Calculated properties

- yttrium tetraboride (100)/RuGa₂(001) interface: r²SCAN+rVV10 minimum distance across the interface d_min 2.25 Å, interface dipole potential -0.716 eV
- amorphous SiO₂/HfO₂ with a mixed-oxide dipole layer (50% Ac, 50% Al): r2SCAN meta-GGA (remark: a learned potential made the glass) Vth shift -0.325 V, extra thickness 2.66 Å, energy per cation relative to the crystalline oxide -0.267 eV
- germanium(111) contacted by Pt₃Si: r²SCAN with HSE06 band edges n-type Schottky barrier height 0.718 eV, p-type Schottky barrier height -0.0659 eV
- silicon disulfide (100)/tin dioxide (101) stack: r²SCAN+rVV10 with HSE06 band edges band offset VBM(SiS₂) − VBM(SnO₂) 1.90 eV, band offset CBM(SiS₂) − CBM(SnO₂) 2.93 eV
- F-43m GaAs(111)A on R-3m RbSmO2(10-14), fit 2: r²SCAN+rVV10 with HSE06 band edges (remark: 4f levels left out) band offset VBM(GaAs) − VBM(RbSmO₂) 2.87 eV, band offset CBM(GaAs) − CBM(RbSmO₂) -0.705 eV
- calcium(110)/CaNb₂O₄(010) interface, coincidence cell 2: r²SCAN+rVV10 (remark: this method failed a lab check: work of separation) ideal work of separation (W_sep) 1.55 J/m²
- magnesium carbodiimide (MgCN₂) (R3̄m): r2SCAN meta-GGA enthalpy of formation -0.75 eV atom⁻¹; vs measured: formation enthalpy -61 kcal/mol (298 K)
- 2D heterostructure MoTeSe/MoSTe: r²SCAN+rVV10 with HSE06 band edges (remark: this method failed a lab check: barrier for holes) band offset VBM(MoSTe) − VBM(MoTeSe) 0.927 eV
- Cs2GeO2Se (P-1): r²SCAN+rVV10 enthalpy of formation -1.68 eV atom⁻¹
- tin monoxide (001)/barium stannate (100) interface: r²SCAN+rVV10 ideal work of separation (W_sep) 0.810 J/m², minimum distance across the interface d_min 2.25 Å, interface dipole potential -0.00273 eV
- iridium(110)/bcc tungsten(110) interface: r²SCAN+rVV10 ideal work of separation (W_sep) 6.19 J/m², minimum distance across the interface d_min 2.53 Å, contact potential difference V_CPD 0.0215 eV
- vanadium aluminum carbide (0001)/magnesium orthogermanate (111) interface: r²SCAN+rVV10 minimum distance across the interface d_min 1.94 Å, interface dipole potential -1.30 eV
- I4/mmm CsAuCl3(001) on P21/c TaON(100): r²SCAN+rVV10 with HSE06 band edges band offset VBM(CsAuCl₃) − VBM(TaON) 1.97 eV, band offset CBM(CsAuCl₃) − CBM(TaON) -0.272 eV
- rocksalt lanthanum mononitride (Fm3̄m): r2SCAN meta-GGA shear modulus 72 GPa, Young modulus 183 GPa
- platinum(110)/lanthanum tristannide (110) interface: r²SCAN+rVV10 ideal work of separation (W_sep) 3.82 J/m², minimum distance across the interface d_min 2.63 Å, contact potential difference V_CPD 1.33 eV
- molybdenum diphosphide (010)/magnesium fluoride (110) interface: r²SCAN+rVV10 (remark: this method failed a lab check: work of separation) ideal work of separation (W_sep) 0.261 J/m²